Computed values

With one-shot HSE06 on r2SCAN+rVV10 orbitals and geometries, we obtain for a substrate-free HfO2 film with a thickness of 6 cation layers, cut parallel to the (100) plane of the polar Pca21 crystal (polar c axis, 1×2 surface cell (51 Å²), unpassivated, 2 Dy_Hf + 1 V_O per cell, Dy in the surface cation layer) (remark: the same calculation in r2SCAN+rVV10 missed its lab check; the doped film is only metastable; the doped film is only metastable with the dopants in the middle; includes a rearrangement of a face with the dopants in the middle) an energy change on moving Dy from the film's middle to the site, negative if favorable of -0.528 eV per Dy.